Computed values

saddle-point configuration for an inward O hop at the (Co,Si)-terminated CoSi(100) surface, the weakest-bound atom of a 10.3 O atoms/nm² adlayer (8 per cell), others kept on the surface, between its most stable site within 2.15 Å below the surface and that 2.15–4.3 Å deep; rev-vdW-DF2; max. host atom displacement (combined effect of all O in the cell) 0.63 Å; lattice distortion energy of the host per cell, induced by all O atoms together 4.36 eV
transition state for diffusion of F into the Si/Ti-terminated C54-TiSi2(131) surface, axes a < b < c, the most weakly bound atom of an adsorbed layer of 9.5 F atoms/nm² (7 per cell), with the others left on the surface, between its most stable site on the surface and that up to 2.15 Å deep; rev-vdW-DF2 (remark: the saddle leads to a state with another adatom moved); max. host atom displacement (combined effect of all F in the cell) 0.61 Å; lattice distortion energy of the host per cell, induced by all F atoms together 2.26 eV
the transition state for diffusion of O into the Si/Ti-terminated Ti5Si3(0001) surface, the most weakly bound atom of an adsorbed layer of 10.4 O atoms/nm² (5 per cell), with the others left on the surface, between its most stable site on the surface and that up to 2.15 Å deep; rev-vdW-DF2 (remark: the saddle leads to a state with another adatom moved); max. host atom displacement (combined effect of all O in the cell) 0.78 Å; lattice distortion energy of the host per cell, induced by all O atoms together 2.40 eV
subsurface interstitial F under the Ru(10-10) surface, 1.4 F atoms/nm², most stable site 2.15 to 4.3 Å deep; rev-vdW-DF2; largest atomic displacement in the host lattice 0.60 Å; host-lattice strain energy 2.77 eV
atomic O on the Si-terminated hexagonal MoSi2(10-11) surface, most favorable site, 1.4 O atoms nm⁻²; rev-vdW-DF2; largest atomic displacement in the host lattice 0.15 Å; host-lattice strain energy 0.12 eV
C_i in the subsurface of the TiN(100) face, 1.4 C/nm², most stable site at depth ≤ 2.15 Å; rev-vdW-DF2 (remark: a host atom moved far off its site); largest atomic displacement in the host lattice 1.49 Å; host-lattice strain energy 3.24 eV
interstitial F in the subsurface of Si/Ti-terminated TiSi(210), axes b < c < a, the most weakly bound atom of an adsorbed layer of 10.3 F atoms/nm² (10 per cell), with the others left on the surface, most stable site up to 2.15 Å deep; rev-vdW-DF2 (remark: metastable, as a structure with a displaced host atom lies over 1 eV lower); max. host atom displacement (combined effect of all F in the cell) 0.66 Å; lattice distortion energy of the host per cell, induced by all F atoms together 2.93 eV